Computed values

* Ga₂AlB₃N₂As₄ [Cm]: PBEsol volume 14 Å³ per atom
* Mo₄ZnGeC₂ [P6̄m2]: HSEsol calculated band gap 0.0 eV
* MgScCu₄ [F4̄3m]: PBEsol calculated band gap 0.0 eV
* RbAgGaF₆ [C2]: r2SCAN formation energy -2.4 eV per atom
* InGaAl2Sb2As2 [Cm]: MACE-MPA-0 (machine-learned potential) bulk modulus 51 GPa
* YTaN₂O [Pmc2₁]: vdW-DF3-opt2 hole mass (harmonic mean over directions) 0.670 m_e
* WNbCSn [P6̄m2]: PET-MAD-S 1.6 (machine-learned potential) volume 15 Å³ per atom
* Sc₂RuIn [P4/mmm]: r2SCAN formation energy -0.7 eV per atom